Calculated properties

[harmonic transition-state theory on r2SCAN+rVV10//rev-vdW-DF2] reaction Cu(iPr-amd)* → Cu(CH3CH(CH3)NC(CH3)NC(CH3)CH3)* + H* on Cu(111), iPr-amd: N,N'-diisopropylacetamidinate (remark: the same calculation in rev-vdW-DF2 missed its lab check on barriers): log10 k_fwd (s⁻¹) at 200 °C = 6.5, log10 k_fwd (s⁻¹) at 300 °C = 7.8, log10 k_fwd (s⁻¹) at 400 °C = 8.6, base-10 logarithm of the per-site reverse rate constant in s⁻¹ at 300 °C and unit coverages = 5.0, log10 of the reaction probability per incident gas molecule at 300 °C = 0.0
[harmonic transition-state theory on optB88-vdW//rev-vdW-DF2] *CH3C(O)O → *CH2C(O)O + *H over Ru(0001) (remark: the same calculation in rev-vdW-DF2 missed its lab check on barriers): log10 k_fwd (s⁻¹) at 200 °C = 3.5, log10 k_fwd (s⁻¹) at 300 °C = 5.0, log10 k_fwd (s⁻¹) at 400 °C = 6.0, base-10 logarithm of the per-site reverse rate constant in s⁻¹ at 300 °C and unit coverages = 6.7
[harmonic transition-state theory on RPBE//rev-vdW-DF2] surface reaction Pt(CH3)(CO)2(a) → Pt(CO)2(a) + CH3(a) over Si-terminated PtSi(011) (axes b < a < c): log10 k_fwd (s⁻¹) at 200 °C = 11.1, log10 k_fwd (s⁻¹) at 300 °C = 11.4, log10 k_fwd (s⁻¹) at 400 °C = 11.6, base-10 logarithm of the per-site reverse rate constant in s⁻¹ at 300 °C and unit coverages = -3.7
[harmonic transition-state theory on rev-vdW-DF2] reaction between adsorbed CpTiCl3 and adsorbed Al(CH3)2 to form adsorbed CpTiCl2 and Al(CH3)2Cl on γ-TiAl(110) with Al termination (remark: this method missed its lab check on barriers; only an estimate, as no saddle converged): 200 °C forward rate constant per site at unit coverages, log10(k/s⁻¹) = 11.1, 300 °C forward rate constant per site at unit coverages, log10(k/s⁻¹) = 11.0, 400 °C forward rate constant per site at unit coverages, log10(k/s⁻¹) = 11.0, base-10 logarithm of the per-site reverse rate constant in s⁻¹ at 300 °C and unit coverages = 2.4
[harmonic transition-state theory on optB88-vdW//rev-vdW-DF2] reaction Ni(PF3)4* → Ni(PF3)3* + PF3* on Al/Ni-terminated NiAl(110) precovered with 4.9 Al(CH3) per nm², 1.64 nm² of surface per periodic cell (remark: the same calculation in rev-vdW-DF2 missed its lab check on clean surfaces' barriers; only an estimate, as no saddle converged): log10 k_fwd (s⁻¹) at 200 °C = 4.2, log10 k_fwd (s⁻¹) at 300 °C = 5.5, log10 k_fwd (s⁻¹) at 400 °C = 6.5, base-10 logarithm of the per-site reverse rate constant in s⁻¹ at 300 °C and unit coverages = -2.0
[harmonic transition-state theory on rev-vdW-DF2] the reaction CCHCC(C)O* → CCHC* + CCO* on Ir(211) (remark: this method missed its lab check on barriers): log10 k_fwd (s⁻¹) at 200 °C = 4.3, log10 k_fwd (s⁻¹) at 300 °C = 6.0, log10 k_fwd (s⁻¹) at 400 °C = 7.1, base-10 logarithm of the per-site reverse rate constant in s⁻¹ at 300 °C and unit coverages = 2.7
[harmonic transition-state theory on RPBE//rev-vdW-DF2] iodine transfer from adsorbed SiClI3 to the Si-terminated (10-11) surface of hexagonal MoSi2 to form adsorbed SiClI2 (remark: the saddle has no imaginary mode on a rigid slab; the reactant is unbound in this method, so this means little): log10 k_fwd (s⁻¹) at 200 °C = 8.8, log10 k_fwd (s⁻¹) at 300 °C = 9.5, log10 k_fwd (s⁻¹) at 400 °C = 9.9
[harmonic transition-state theory on r2SCAN+rVV10//rev-vdW-DF2] CHCHC(ads) → C2H2(ads) + C(ads) on Pt(111) (remark: the same calculation in rev-vdW-DF2 missed its lab check on barriers): log10 k_fwd (s⁻¹) at 200 °C = -0.7, log10 k_fwd (s⁻¹) at 300 °C = 1.8, log10 k_fwd (s⁻¹) at 400 °C = 3.5, base-10 logarithm of the per-site reverse rate constant in s⁻¹ at 300 °C and unit coverages = -0.6
[harmonic transition-state theory on RPBE//rev-vdW-DF2] *SiCl2N(C(CH3)(NCH3))(CH3) dissociation to *Me-amd + *SiCl2 on the Si termination of RhSi(011) (MnP-type cell with b < a < c), Me-amd: N,N'-dimethylacetamidinate: log10 k_fwd (s⁻¹) at 200 °C = 5.8, log10 k_fwd (s⁻¹) at 300 °C = 7.0, log10 k_fwd (s⁻¹) at 400 °C = 7.9, base-10 logarithm of the per-site reverse rate constant in s⁻¹ at 300 °C and unit coverages = 2.9
[harmonic transition-state theory on optB88-vdW//rev-vdW-DF2] splitting of an adsorbed B2 molecule into 2 B adatoms on Rh(111) (remark: the same calculation in rev-vdW-DF2 missed its lab check on barriers): log10 k_fwd (s⁻¹) at 200 °C = 6.8, log10 k_fwd (s⁻¹) at 300 °C = 7.9, log10 k_fwd (s⁻¹) at 400 °C = 8.7, base-10 logarithm of the per-site reverse rate constant in s⁻¹ at 300 °C and unit coverages = 7.2
[harmonic transition-state theory on rev-vdW-DF2] the reaction CH3CH2OH* → CH3CHOH* + H* on Mo(110) (remark: this method missed its lab check on barriers): log10 k_fwd (s⁻¹) at 200 °C = 7.1, log10 k_fwd (s⁻¹) at 300 °C = 8.1, log10 k_fwd (s⁻¹) at 400 °C = 8.8, base-10 logarithm of the per-site reverse rate constant in s⁻¹ at 300 °C and unit coverages = 3.3, log10 of the reaction probability per incident gas molecule at 300 °C = -1.0
[harmonic transition-state theory on r2SCAN+rVV10//rev-vdW-DF2] the reaction CH2NC* + O* → CHNC* + OH* on Co(0001) (remark: the same calculation in rev-vdW-DF2 missed its lab check on barriers): 200 °C forward rate constant per site at unit coverages, log10(k/s⁻¹) = 3.6, 300 °C forward rate constant per site at unit coverages, log10(k/s⁻¹) = 5.2, 400 °C forward rate constant per site at unit coverages, log10(k/s⁻¹) = 6.3, base-10 logarithm of the per-site reverse rate constant in s⁻¹ at 300 °C and unit coverages = 5.8
[harmonic transition-state theory on RPBE//rev-vdW-DF2] dissociation of adsorbed SiBr4 into SiBr3* and Br* on Si-terminated t-WSi2(112) (tetragonal) (remark: the reactant is unbound in this method, so this means little): log10 k_fwd (s⁻¹) at 200 °C = 9.2, log10 k_fwd (s⁻¹) at 300 °C = 9.9, log10 k_fwd (s⁻¹) at 400 °C = 10.4
[harmonic transition-state theory on rev-vdW-DF2] formation of Al(N(CH3)2)3Cl* and RuCl3* from Al(N(CH3)2)3* and RuCl4* on the Al termination of RuAl(100) (remark: this method missed its lab check on barriers; the barrier may be too low, as DFT didn't follow the whole path; a lower minimum lies just before the saddle; only an estimate, as no saddle converged): 200 °C forward rate constant per site at unit coverages, log10(k/s⁻¹) = 9.7, 300 °C forward rate constant per site at unit coverages, log10(k/s⁻¹) = 10.3, 400 °C forward rate constant per site at unit coverages, log10(k/s⁻¹) = 10.8
[harmonic transition-state theory on optB88-vdW//rev-vdW-DF2] reaction Si2H6* + Br* → SiH3SiH2* + HBr* on Si-terminated ZrSi2(021) (axes c < a < b) (remark: the same calculation in rev-vdW-DF2 missed its lab check on barriers; a pose with a barely broken bond is lower; probably too high; only an estimate, as no saddle converged): 200 °C forward rate constant per site at unit coverages, log10(k/s⁻¹) = 3.1, 300 °C forward rate constant per site at unit coverages, log10(k/s⁻¹) = 5.0, 400 °C forward rate constant per site at unit coverages, log10(k/s⁻¹) = 6.3
[harmonic transition-state theory on optB88-vdW//rev-vdW-DF2] dissociation of adsorbed Ta(NH)I4 to adsorbed TaI4 and NH on N-terminated ε-TaN(10-11) (remark: the same calculation in rev-vdW-DF2 missed its lab check on barriers): log10 k_fwd (s⁻¹) at 200 °C = 0.3, log10 k_fwd (s⁻¹) at 300 °C = 2.4, log10 k_fwd (s⁻¹) at 400 °C = 3.9, base-10 logarithm of the per-site reverse rate constant in s⁻¹ at 300 °C and unit coverages = 0.6
[harmonic transition-state theory on RPBE//rev-vdW-DF2] decomposition of the NiI adsorbate to Ni and I adatoms on silicon-terminated NiSi2(111): log10 k_fwd (s⁻¹) at 200 °C = 6.9, log10 k_fwd (s⁻¹) at 300 °C = 7.8, log10 k_fwd (s⁻¹) at 400 °C = 8.5, base-10 logarithm of the per-site reverse rate constant in s⁻¹ at 300 °C and unit coverages = 8.3
[harmonic transition-state theory on optB88-vdW//rev-vdW-DF2] splitting of surface-bound SiI2OC(CH3)(CHC(CH3)(O)) into acac* and SiI2* on the Co/Si-terminated (100) facet of CoSi, acac: acetylacetonate (remark: the same calculation in rev-vdW-DF2 missed its lab check on barriers; an adsorbate has partly split; the barrier may be too low, as DFT didn't follow the whole path): log10 k_fwd (s⁻¹) at 200 °C = 5.5, log10 k_fwd (s⁻¹) at 300 °C = 6.7, log10 k_fwd (s⁻¹) at 400 °C = 7.5
[harmonic transition-state theory on RPBE//rev-vdW-DF2] elementary step CH3NH* + * → CH3* + NH* on Si-terminated CoSi2(111): log10 k_fwd (s⁻¹) at 200 °C = -10.6, log10 k_fwd (s⁻¹) at 300 °C = -6.3, log10 k_fwd (s⁻¹) at 400 °C = -3.3, base-10 logarithm of the per-site reverse rate constant in s⁻¹ at 300 °C and unit coverages = -4.3
[harmonic transition-state theory on rev-vdW-DF2] the reaction HCHO* → HCO* + H* on Ni(111) (remark: this method missed its lab check on barriers): log10 k_fwd (s⁻¹) at 200 °C = 11.1, log10 k_fwd (s⁻¹) at 300 °C = 11.5, log10 k_fwd (s⁻¹) at 400 °C = 11.8, base-10 logarithm of the per-site reverse rate constant in s⁻¹ at 300 °C and unit coverages = 6.8, log10 of the reaction probability per incident gas molecule at 300 °C = 0.0
[harmonic transition-state theory on RPBE//rev-vdW-DF2] SiH3SiH2* → SiH3* + SiH2* step on the Ni-terminated (100) facet of δ-Ni2Si, indexed with b < a < c (remark: a bond is so stretched that an adsorbate may be little more than its pieces; the barrier may be too low, as DFT didn't follow the whole path): log10 k_fwd (s⁻¹) at 200 °C = 8.4, log10 k_fwd (s⁻¹) at 300 °C = 9.1, log10 k_fwd (s⁻¹) at 400 °C = 9.6
[harmonic transition-state theory on rev-vdW-DF2] reaction HMe-amd* → Me-amd* + H* on Al/Sc-terminated Al3Sc(111), HMe-amd: N,N'-dimethylacetamidine, Me-amd: N,N'-dimethylacetamidinate (remark: this method missed its lab check on barriers): log10 k_fwd (s⁻¹) at 200 °C = 7.6, log10 k_fwd (s⁻¹) at 300 °C = 8.7, log10 k_fwd (s⁻¹) at 400 °C = 9.6, base-10 logarithm of the per-site reverse rate constant in s⁻¹ at 300 °C and unit coverages = 2.2, log10 of the reaction probability per incident gas molecule at 300 °C = 0.0
[harmonic transition-state theory on optB88-vdW//rev-vdW-DF2] reaction Ti(N(CH3)2)(Cp)* → Ti(N(CH3)2)* + (Cp)* on Si-terminated C54-TiSi2(111) (remark: the same calculation in rev-vdW-DF2 missed its lab check on barriers; no saddle, and the path may rise further): log10 k_fwd (s⁻¹) at 200 °C = -4.0, log10 k_fwd (s⁻¹) at 300 °C = -1.0, log10 k_fwd (s⁻¹) at 400 °C = 1.2
[harmonic transition-state theory on rev-vdW-DF2] elementary step Mo(NH2)F5* → MoF5* + NH2* on the Mo/N termination of β-Mo2N(001) (remark: this method missed its lab check on barriers): log10 k_fwd (s⁻¹) at 200 °C = 9.2, log10 k_fwd (s⁻¹) at 300 °C = 9.7, log10 k_fwd (s⁻¹) at 400 °C = 10.0, base-10 logarithm of the per-site reverse rate constant in s⁻¹ at 300 °C and unit coverages = -4.8
[harmonic transition-state theory on RPBE//rev-vdW-DF2] CH3CH2CH3(ads) → CH3CH2CH2(ads) + H(ads) on CoAl(110) with mixed Al/Co termination (remark: the reactant is unbound in this method, so this means little): log10 k_fwd (s⁻¹) at 200 °C = 4.0, log10 k_fwd (s⁻¹) at 300 °C = 5.4, log10 k_fwd (s⁻¹) at 400 °C = 6.4
[harmonic transition-state theory on optB88-vdW//rev-vdW-DF2] reaction Sc(Cp)* → Sc* + (Cp)* on Sc/Si-terminated ScSi(010) (axes c < a < b) (remark: the same calculation in rev-vdW-DF2 missed its lab check on barriers; the program warned about an electronic state; DFT didn't follow the whole path): log10 k_fwd (s⁻¹) at 200 °C = 0.5, log10 k_fwd (s⁻¹) at 300 °C = 2.6, log10 k_fwd (s⁻¹) at 400 °C = 4.2, base-10 logarithm of the per-site reverse rate constant in s⁻¹ at 300 °C and unit coverages = 9.2
[harmonic transition-state theory on rev-vdW-DF2] SiCl3N(C(CH3)(NCH(CH3)2))(CH(CH3)2)* → iPr-amd* + SiCl3* on the Ni/Si-terminated NiSi(111) surface, iPr-amd: N,N'-diisopropylacetamidinate (remark: this method missed its lab check on barriers; a lower, chelated state may have been missed; only an estimate, as no saddle converged): log10 k_fwd (s⁻¹) at 200 °C = 1.3, log10 k_fwd (s⁻¹) at 300 °C = 3.4, log10 k_fwd (s⁻¹) at 400 °C = 4.8
[harmonic transition-state theory on r2SCAN+rVV10//rev-vdW-DF2] BH3 + F → BH2 + HF reaction with all species adsorbed on W(110) (remark: the same calculation in rev-vdW-DF2 missed its lab check on barriers): 200 °C forward rate constant per site at unit coverages, log10(k/s⁻¹) = -5.6, 300 °C forward rate constant per site at unit coverages, log10(k/s⁻¹) = -2.3, 400 °C forward rate constant per site at unit coverages, log10(k/s⁻¹) = -0.1, base-10 logarithm of the per-site reverse rate constant in s⁻¹ at 300 °C and unit coverages = 8.1
[harmonic transition-state theory on rev-vdW-DF2] elementary step MoCl4* + SiCl3* → MoCl3* + SiCl4* on Si-terminated Mo3Si(110) (remark: this method missed its lab check on barriers; further bonds break past the saddle): 200 °C forward rate constant per site at unit coverages, log10(k/s⁻¹) = 0.9, 300 °C forward rate constant per site at unit coverages, log10(k/s⁻¹) = 3.0, 400 °C forward rate constant per site at unit coverages, log10(k/s⁻¹) = 4.5, base-10 logarithm of the per-site reverse rate constant in s⁻¹ at 300 °C and unit coverages = 8.8
[harmonic transition-state theory on rev-vdW-DF2] CHNH2(ads) → CNH2(ads) + H(ads) on TiN(100) with mixed N/Ti termination (remark: this method missed its lab check on barriers): log10 k_fwd (s⁻¹) at 200 °C = 1.0, log10 k_fwd (s⁻¹) at 300 °C = 3.2, log10 k_fwd (s⁻¹) at 400 °C = 4.8, base-10 logarithm of the per-site reverse rate constant in s⁻¹ at 300 °C and unit coverages = 12.1
[harmonic transition-state theory on optB88-vdW//rev-vdW-DF2] the reaction cyclo[CH2CH2CH2CH2CHCH]* → cyclo[CH2CH2CH2CHCHCH]* + H* on Al-terminated Al3Ti(110) (remark: the same calculation in rev-vdW-DF2 missed its lab check on barriers): log10 k_fwd (s⁻¹) at 200 °C = 1.8, log10 k_fwd (s⁻¹) at 300 °C = 3.6, log10 k_fwd (s⁻¹) at 400 °C = 4.9, log10 of the reaction probability per incident gas molecule at 300 °C = -7.2
[harmonic transition-state theory on optB88-vdW//rev-vdW-DF2] fragmentation CHCHCHC(a) → CHCHC(a) + CH(a) on (210)-oriented TiSi with silicon termination (axis convention b < c < a) (remark: the same calculation in rev-vdW-DF2 missed its lab check on barriers): log10 k_fwd (s⁻¹) at 200 °C = -3.3, log10 k_fwd (s⁻¹) at 300 °C = -0.4, log10 k_fwd (s⁻¹) at 400 °C = 1.7, base-10 logarithm of the per-site reverse rate constant in s⁻¹ at 300 °C and unit coverages = 3.1